Calculations on an O atom (bonded to 1 In and 2 Ga; 3.73 Å from the defect) at interstitial H (charge -1; as a hydroxyl; nearest metals Zn at 2.5 Å, In at 2.6 Å, Zn at 2.6 Å, In at 3.0 Å and Zn at 3.0 Å) in amorphous InGaZnO4 of low density (4.75 g/cm³) with HSE06 on r2SCAN geometries (remark: such values missed their lab check; a learned potential made the glass; it may ionize in a larger cell; metals trap two of the electrons, and in HSE06 such forms are almost never as stable as charge +1) yield a C_Q(¹⁷O) of 6.18 MHz.